Calculated properties

SevenNet-0 (machine-learned potential) run on TiTaNbAl9 intermetallic (Cm, No. 8) finished: volume = 16.0 Å³ per atom
HSE06@PBE run on SnO2 (tin oxide) (P3221, No. 154), (0001) surface, thickness t = 10.6 Å finished: electron affinity = 5.58 eV [measured: SnO2 (P42/mnm): electron affinity 4.8 eV]
GW (G0W0 from PBEsol) run on GaAlInScO6 (R3, No. 146) finished: computed band gap = 4.87 eV
optB88-vdW run on WMoSi4 (P4/mmm) (remark: doubtful: it includes the strain energy of another functional's geometry) finished: formation energy = -0.22 eV per atom
MACE-MPA-0 (machine-learned potential) run on Ba2SnO4 (barium tin oxide) (I4/mmm, No. 139), (001) surface, thickness t = 13.4 Å finished: surface energy = 0.52 J/m²
SCAN run on CdS (cadmium sulfide) (I4/mmm, No. 139), Al_Cd, +3% biaxial strain in the (001) plane, 1/16 doping (remark: doubtful: it includes the strain energy of another functional's geometry) finished: substitution energy = -0.65 eV
PBE+D3(BJ) run on ZrTaTe3S (Pm, No. 6) finished: mean distance from S to its 3 nearest neighbours = 2.494 Å, mean distance from Te to its 3 nearest neighbours = 2.846 Å
PET-OMAD-S (machine-learned potential) run on YNbV5Sn6 intermetallic (Cmm2, No. 35) finished: transverse speed of sound in a polycrystal = 3.184 km/s, elastic Debye temperature = 397.3 K
DFT (PBEsol) run on Co4HfZrSi2Ge2 (Amm2) finished: computed band gap = 0.00 eV
DFT (r2SCAN) run on IrCu5 intermetallic (C2/m, No. 12), (100) surface, thickness t = 6.3 Å finished: work function = 5.07 eV
DFT (PBE) run on Ni2GeSi (P21/m, No. 11) finished: volume = 13.0 Å³ per atom
PET-OMat-S (machine-learned potential) run on MgAl2N2 (magnesium aluminum nitride) (R-3m, No. 166), (11-20) surface, thickness t = 9.1 Å finished: surface energy = 1.82 J/m²